- hexagonal vanadium disilicide: DFT-HSE06 density of states within about 0.2 eV of the Fermi level 0.360 states/eV per atom
- Bi3GaHf2 (P-4m2): DFT (LDA) density of states within about 0.2 eV of the Fermi level 0.460 states/eV per atom